ScRh2F9 (P321); r2SCAN; modulus of elasticity in shear 32 GPa; Young's modulus of elasticity 79 GPa
SiSeS (No. 14), start: HSE06; G0W0 from HSE06 (with r2SCAN's spin-orbit coupling added); smallest direct quasiparticle gap from G0W0 on top of HSE06, including SOC 4.73 eV; difference between the lowest direct and fundamental band gaps (E_dir − E_g) from G₀W₀ on top of HSE06, including SOC 0.05 eV
CuAu-ordered Ga₀.₅Al₀.₅As(112) slab (No. 115); the study of adsorption in HSE06 (starting from r2SCAN+rVV10's structures); E_ads(S) from HSE06 0.09 eV
Ta₃AlC₂ (No. 194); r2SCAN; surface formation energy of the most favourable termination of the easiest face at the C-rich extreme 2.28 J m⁻²; WF of the most easily formed facet in its most stable termination at the carbon-rich chemical potential limit 3.87 eV
Gd₂NCl₃ (No. 2); r2SCAN; modulus of elasticity in shear 16 GPa; Young's modulus of elasticity 41 GPa
La₁₈Mn₈AlSb₃₆ (No. 5); r2SCAN; enthalpy of formation -0.92 eV per atom
NiIrO₄ (No. 65); r2SCAN+U; V/N 10.4 Å³/atom
Sc₃AlN (No. 221); r2SCAN; modulus of elasticity in shear 94 GPa; Young's modulus of elasticity 222 GPa; vs observed: Young's modulus 249 GPa (cubic)